First-principles data

Compound, Case, Functional, Remark, ²H quadrupole coupling constant C_Q [MHz], Asymmetry parameter of the nuclear quadrupole interaction
amorphous-phase Ga2O3, "H atom (of a hydroxyl; nearest O at 0.968 and 2.08 Å; its O has Ga at 1.86 Å (which has 4 O), Ga at 1.97 Å (5 O)) at interstitial H (charge -1; as a hydroxyl; nearest metals Ga at 2.4 Å, Ga at 2.4 Å, Ga at 2.9 Å, Ga at 3.3 Å and Ga at 3.4 Å)", HSE06 on r²SCAN geometries, "such values missed their lab check, which had only other elements; a learned potential made the glass; metals trap two of the electrons; includes a lasting rearrangement of the glass", 0.288, 0.07